When MgHf5 [P-62m] (on the lattice of MgAg5) is calculated with DFT-HSE06, the density of states within about 0.2 eV of the Fermi level is 0.470 states/eV per atom.
When tetragonal Ti5Pt3 [P4/mmm] is calculated with DFT-r2SCAN, the density of states within about 0.2 eV of the Fermi level is 0.903 states/eV per atom.
We ran DFT-PBEsol on orthorhombic ReRu3Co2 [Amm2] and found that its density of states within about 0.2 eV of the Fermi level is 0.985 states/eV per atom.
When tetragonal Pt4CoNi5 [P4/mmm] is calculated with PBEsol+SOC, the density of states within about 0.2 eV of the Fermi level is 1.489 states/eV per atom, the largest spin moment on one atom is 1.802 μB and the largest orbital moment on one atom, in size is 0.074 μB.
We ran MS0 on Hf4Ru3Co [Pmmm] (+0.5% biaxial strain in the (001) plane) and found that its density of states within about 0.2 eV of the Fermi level is 0.380 states/eV per atom, its spin polarisation near the Fermi level is 43.33 % and its largest spin moment on one atom is 1.488 μB.
When A15 Cr3Rh ((001) in-plane biaxial strain of +1%, no out-of-plane cell relaxation) is calculated with r2SCAN-L, the density of states within about 0.2 eV of the Fermi level is 1.696 states/eV per atom, the energy relative to the unstrained cell is 4.442 meV/atom and the mean in-plane stress, positive in tension is 5.834 GPa.
When Ni3Co (Fm-3m) is measured, the ordered moment is 1.9 μB (for Co, neutron diffraction). When Ni3Co [P63/mmc] is calculated with HISS (remark: doubtful: the run may have ended in a false, metastable or unconverged electronic or spin state), the density of states within about 0.2 eV of the Fermi level is 0.482 states/eV per atom, the spin polarisation near the Fermi level is -63.04 % and the largest spin moment on one atom is 2.189 μB.
We ran DFT-HSE06 on tetragonal Sn4Se5 [I4/m] and found that its density of states within about 0.2 eV of the Fermi level is 0.390 states/eV per atom.
When trigonal Hf3ZrBi2As2 [P3m1] is calculated with r2SCAN+SOC, the density of states within about 0.2 eV of the Fermi level is 0.227 states/eV per atom.
We ran r2SCAN+SOC on tetragonal Sc2PdCu2 [I4/mmm] and found that its density of states within about 0.2 eV of the Fermi level is 0.426 states/eV per atom.
We ran AM05 on La3SnN2 [I4/mmm] and found that its density of states within about 0.2 eV of the Fermi level is 0.559 states/eV per atom.
We ran DFT-PBEsol on Ni6ZnIn [P-6m2] (spins ferromagnetic) and found that its density of states within about 0.2 eV of the Fermi level is 1.147 states/eV per atom, its spin polarisation near the Fermi level is -52.61 % and its largest spin moment on one atom is 0.301 μB.